{"compound": "Bi₄Co₃Rh", "space_group": "P3̄m1", "system": "double counting: fixed, bands: r2scan, kelvin: 600", "method": "r2SCAN+DMFT at 600 K with a fixed double counting, paramagnetic", "paramagnet's gap by DMFT [eV]": 0.0, "paramagnet's largest lasting local moment along one axis by DMFT [μB]": 0.74, "largest instantaneous local moment along one axis by DMFT [μB]": 1.53}
{"compound": "NiTe₄Ti", "space_group": "P2₁/c", "method": "the learned potential PET-OMATPES, at its own relaxed structure and not DFT's", "volume in a learned potential, at its own relaxed structure [Å³ per atom]": 24.39, "formation energy in a learned potential, at its own relaxed structures [eV per atom]": -0.385, "energy above rivals in a learned potential, at its own relaxed structures [meV per atom]": 158}
{"compound": "B₈Fe₂Ru₁₈Ti₉", "space_group": "P4/mbm", "method": "r²SCAN", "gain of a spin spiral over the lowest collinear order [meV per magnetic atom]": 0.0, "angle from collinear of the spiral's nearest spins that turn [°]": 0.00, "twist of the spin spiral [° per nm]": 0}
{"compound": "NbO(PO4)", "space_group": "P-1", "method": "r²SCAN", "formation energy [eV per atom]": -2.66}
{"compound": "PtS₆SbV", "space_group": "P2/m", "method": "r2SCAN+rVV10", "largest atomic moment [μB]": 1.61, "magnetisation [T]": 0.00, "lead of parallel spins over the best other order [meV per magnetic atom]": -50}
{"compound": "GaMn₂", "space_group": "P6₃/mmc", "method": "r²SCAN", "density [g/cm³]": 6.79, "energy above competing phases [meV/atom]": 33, "cohesive energy [eV/atom]": 3.26, "states at Fermi level [per eV per atom]": 0.39}
{"compound": "Ca₇Ni₁₃", "space_group": "P6̄m2", "method": "r²SCAN", "remark": "the magnetic order is undecided", "net magnetic moment [μB per atom]": 0.09}
{"compound": "BiCr₂O₅", "space_group": "P2₁/c", "method": "r²SCAN", "net magnetic moment [μB per atom]": 0.00}
{"compound": "Ba₃Ir₂KNbO₁₂", "space_group": "R3m", "method": "r²SCAN", "remark": "the magnetic order is undecided", "largest atomic moment [μB]": 0.96, "magnetisation [T]": 0.00}
{"compound": "CrO₅V", "space_group": "P4/n", "method": "r2SCAN+U", "largest atomic moment [μB]": 0.55, "magnetisation [T]": 0.00, "lead of parallel spins over the best other order [meV per magnetic atom]": -31}
{"compound": "Fe₂I₃Te", "space_group": "Cm", "method": "r2SCAN+U+rVV10", "bulk modulus [GPa]": 19}
{"compound": "Co₃Se₄", "space_group": "C2/m", "method": "r2SCAN+rVV10", "largest atomic moment [μB]": 2.04, "magnetisation [T]": 0.00, "size of the spin polarisation at Fermi level [%]": 0.00, "lead of parallel spins over the best other order [meV per magnetic atom]": -63.4}